Computed values

- Bi2InTeSe3Cl [Cm, monoclinic]: GGA-PBEsol (remark: doubtful: the cell and its end members may not have kept one structure) energy of mixing ΔE_mix (reference states: Bi2InSe4Cl and Bi2InTe4Cl, both in space group C2/m) 0.168 meV per atom
- Bi2InTe3SeCl [Cm, monoclinic]: HSE (remark: doubtful: it includes the strain energy of another functional's geometry) energy of mixing ΔE_mix (reference states: Bi2InSe4Cl and Bi2InTe4Cl, both in space group C2/m) 2.506 meV per atom